Computed values

the reaction Ir(EtCp)(chd)* → Ir(cyclo[C(CHCH3)CHCHCHCH])(chd)* + H* on Ir(111) precovered with 5.6 CO per nm², 1.61 nm² cell, chd: 1,3-cyclohexadiene; harmonic transition-state theory on optB88-vdW//rev-vdW-DF2 (remark: the same calculation in rev-vdW-DF2 missed its lab check on clean surfaces' barriers; any barrier to entering the layer is left out; may be too fast, as any rise to the separated fragments isn't counted); log₁₀ of the reaction probability per gas-surface collision at 300 °C, without blocking by the layer -0.5
reaction Mo((CH3)3CN)2(N(CH3)2)2* → Mo((CH3)3CN)(N(CH3)2)2* + (CH3)3CN* on Mo(321) precovered with 3.0 N(CH3)2 per nm², lateral cell area: 1.67 nm²; harmonic transition-state theory on optB88-vdW//rev-vdW-DF2 (remark: the same calculation in rev-vdW-DF2 missed its lab check on clean surfaces' barriers; the saddle has no imaginary mode on a rigid slab; any barrier to entering the layer is left out; may be too fast, as any rise to the separated fragments isn't counted); log₁₀ of the reaction probability per gas-surface collision at 300 °C, without blocking by the layer -21.3
elementary step HCOOH* → HCOO* + H* on F-covered Rh(111) with 9.9 preadsorbed F atoms per nm², lateral cell area: 1.01 nm²; harmonic transition-state theory on rev-vdW-DF2 (remark: this method missed its lab check on clean surfaces' barriers; the barrier may be too high, as the path starts above the reactants' lowest state; any barrier to entering the layer is left out); log₁₀ of the reaction probability per gas-surface collision at 300 °C, without blocking by the layer -4.5